Computed values

amorphous Al₂O₃ with a surface OH density of 7.2 nm⁻², loss peak (mostly the O-H stretch of OH bonded to Al; the higher in wavenumber of 2 such) in the infrared difference spectrum (after less before, reacting groups only, field normal to the surface, 20 cm-1 line width) of the step O-H* + HfCl4 → O-HfCl3* + HCl, cell area 1.1 nm²; r²SCAN+rVV10 (remark: such values missed their lab check in r2SCAN+rVV10; one small patch, and a learned potential made the glass; other bonds also changed, which the equation doesn't show; the product may have lower forms); ω_harm 3892 cm-1
low-cristobalite SiO₂(101) (single-silanol coverage: 4.9 nm⁻²), band of the symmetric N-C stretch of CH3 bonded to N (mixed with the torsion of OH bonded to Si; the lower in wavenumber of 2 such; one mode per cell) at the reacting site after the step O-SiMe3* + SiH(NMe2)3 → O-SiH(NMe2)2* + SiMe3(NMe2) (earlier: SiMe3(NMe2) binds at O-H and loses NMe2 as HNMe2), cell area 1.6 nm²; GGA-PBEsol (remark: such values missed their lab check in r2SCAN+rVV10; the product may have lower forms); ω_harm 940 cm-1
anatase TiO2 [I41/amd], Al on Ti's site next to N on O's site, charge +4, C1 symmetry, local vibrational mode: the 3rd highest of 4; RPBE at r²SCAN's lattice (remark: its lab check passed, but had no case like this; the structure may be metastable in r2SCAN; may lie within the host's longitudinal optical band); harmonic vibrational wavenumber 903 cm-1
gallium(III) nitride, Mn(Ga)-Mg(Ga) associate, charge -1, Cs symmetry, local vibrational mode: the 3rd highest of 4, in a phonon gap; RPBE at r²SCAN's lattice (remark: its lab check passed, but had no case like this); harmonic vibrational wavenumber 356 cm-1
clean W(110) surface, band of the C-H stretch of CH bonded to two C and W (the highest in wavenumber of 3 such; 2 modes per cell) at the reacting site after the step aniline → NHPh* + H* (aniline dissociates at a bond to H), cell area 1.1 nm²; GGA-PBEsol (remark: such values missed their lab check in r2SCAN+rVV10; the product may have lower forms); harmonic freq. (intensity-weighted avg.) 3084 cm-1
amorphous InGaZnO4 with 6.9 OH per nm², band of the Si-H stretch of SiH2 bonded to two O (the higher in wavenumber of 2 such; one mode per cell) at the reacting site after the step O-H* + O-SiH3* → (O)2SiH2* + H2 (earlier: SiH3(NiPr2) binds at O-H and loses NiPr2 as HNiPr2), 1.2 nm² cell; r²SCAN+rVV10 (remark: such values missed their lab check in r2SCAN+rVV10; one small patch, and a learned potential made the glass; the product may have lower forms); ω_harm 2212 cm-1; fundamental frequency in the Morse oscillator model 2134 cm-1; ω_harm (D in place of H) 1591 cm-1
CuAu-I ordered InGaAs2 [P-4m2], C on As's site next to Sn on In's site, In and Ga in alternate (001) planes (the real alloy is mostly random), charge 0, Cs symmetry, local vibrational mode: the 2nd highest of 3; RPBE at r²SCAN's lattice; harmonic vibrational frequency (64-site supercell, single k-point) 529 cm-1
clean Rh(111) surface, band of the Si-Cl stretch of Cl bonded to Rh and Si (one mode per cell) at the reacting site before the step SiH2Cl* → SiH2* + Cl* (earlier: SiH2Cl2 dissociates at its bond to Cl), cell area 1.0 nm²; r²SCAN+rVV10 (remark: such values missed their lab check in r2SCAN+rVV10); ω_harm 368 cm-1; ω_harm (D in place of H) 354 cm-1
β-Si3N4(0001) with 6.0 NH2 and 6.0 NH per nm², band of the antisymmetric Si-N stretch of NH2 bonded to two Si (one mode per cell) at the reacting site before the step N-MoF5* + N2H4 → N-MoF4(NHNH2)* + HF (earlier: MoF6 binds at N-H and loses F as HF; one surface proton had also moved), 1.5 nm² cell; r²SCAN+rVV10 (remark: such values missed their lab check in r2SCAN+rVV10; less sure, as it couples to atoms that were held); ω_harm 731 cm-1
bare Si(001)-2×1, band of the wag of AsH2 bonded to Si (one mode per cell) at the reacting site after the step AsH3(g) → AsH2* + H* (at the two atoms of one dimer (bare Si and bare Sn)), cell area 2.4 nm²; rev-vdW-DF2 (remark: the product may have lower forms); ω_harm 580 cm-1
bare Ru(0001), band of the bend of SiH bonded to three Ru (mixed with the antisymmetric stretch of H bonded to Ru and Si; symmetric stretch of H bonded to Ru and Si; the highest in wavenumber of 3 such; one mode per cell) at the reacting site before the step Cl* + SiH3* → SiH3Cl (earlier: SiH3Cl dissociates at its bond to Cl), 1.0 nm² cell; GGA-PBEsol (remark: such values missed their lab check in r2SCAN+rVV10); ω_harm 674 cm-1
clean Mo(110) surface, band of the skeletal bend at CH bonded to two C and two Mo (mixed with the Mo-C stretch of CH bonded to two C and Mo; the lower in wavenumber of 2 such; 2 modes per cell) at the reacting site after the step aniline → NHPh* + H* (aniline dissociates at a bond to H), cell area 1.1 nm²; rev-vdW-DF2 (remark: such values missed their lab check in r2SCAN+rVV10; the product may have lower forms); harmonic freq. (intensity-weighted avg.) 501 cm-1
hydroxylated monoclinic HfO2(001), with 7.6 bridging OH per nm², band of the antisymmetric Hf-O stretch of O bonded to three Hf (mixed with the skeletal bend at Hf bonded to three Cl and three O; the lower in wavenumber of 2 such; one mode per cell) at the reacting site before the step O-H* + O-HfCl3* → (O)2HfCl2* + HCl (earlier: HfCl4 binds at O-H and loses Cl as HCl; one surface proton had also moved), 1.1 nm² cell; GGA-PBEsol (remark: such values missed their lab check in r2SCAN+rVV10; less sure, as it couples to atoms that were held); ω_harm 583 cm-1
A-type lanthana, Sr(La)-Si(La) associate, charge -2, C1 symmetry, local vibrational mode: the 2nd highest of 2, mainly a stretch of O-Si; HSE06 at r²SCAN's lattice (remark: its lab check passed, but had no case like this; the structure may be metastable in r2SCAN); harmonic vibrational wavenumber 688 cm-1
wurtzite ZnO [P63mc], Al on Zn's site next to Cu on Zn's site, charge 0, C1 symmetry, local vibrational mode: the 5th highest of 7, in a phonon gap; r2SCAN meta-GGA (remark: its lab check passed, but had no case like this; the structure may be metastable in r2SCAN); harmonic vibrational wavenumber 347 cm-1
Ge(001)-(2×1) surface terminated with hydrogen except at the reaction site, band of the antisymmetric Ge-H stretch of GeH3 bonded to Ge (4 modes per cell) at the reacting site after the step Ge2H6(g) → GeH3* + GeH3* (at the two atoms of one dimer (bare Ge and bare Ge)), cell area 2.6 nm²; r²SCAN+rVV10 (remark: the product may have lower forms); harmonic freq. (intensity-weighted avg.) 2140 cm-1; fundamental frequency in the Morse oscillator model 2062 cm-1; ω_harm (D in place of H) 1526 cm-1